Calculated properties

Formula & Case & Functional & Remark & Ideal coercive field from the steepest point of the switching energy profile, forward [MV/cm] & Backward intrinsic coercive field (maximum-slope estimate from the switching path) [MV/cm] \\
\hline
Ca-doped polar orthorhombic Hf$_{0.5}$Zr$_{0.5}$O$_2$ (Pca2₁) with Ca on 3.12% of cation sites and charge-compensating vacancies on 1.56% of O sites & (001) layer under equibiaxial strain of 0%, one Zr$_{16}$Hf$_{15}$CaO$_{63}$ special quasi-random cell, domain-wall-free polarization reversal through the tetragonal phase & r2SCAN+rVV10 & this method missed its lab check; real films switch at far lower fields & 10.5 & 8.5 \\
Co-doped polar orthorhombic Hf$_{0.5}$Zr$_{0.5}$O$_2$ (Pca2₁) with Co on 3.12% of cation sites and charge-compensating vacancies on 1.56% of O sites & zero stress, single Zr$_{16}$Hf$_{15}$CoO$_{63}$ SQS, homogeneous polarization switching via the tetragonal phase & DFT (PBEsol) & the same calculation in r2SCAN+rVV10 missed its lab check; real films switch at far lower fields & 11.3 & 9.9 \\
polar orthorhombic (Pca21) Hf0.5Zr0.5O2 with Gd on 6.25% of the cation sites and compensating vacancies on 1.56% of the O sites & (001) film at 0% biaxial strain, one quasi-random Hf15Zr15Gd2O63 cell, uniform polarization reversal with oxygen crossing the cation planes, through Pbcm & DFT (PBEsol) & the same calculation in r2SCAN+rVV10 missed its lab check; real films switch at far lower fields & 17.3 & 16.8 \\
polar orthorhombic (Pca21) ZrO2 with Mg on 3.12% of the cation sites and compensating vacancies on 1.56% of the O sites & (001) film at -2% biaxial strain, one quasi-random Zr31MgO63 cell, uniform polarization reversal through the tetragonal structure & r2SCAN meta-GGA & the same calculation in r2SCAN+rVV10 missed its lab check; real films switch at far lower fields & 8.9 & 7.3 \\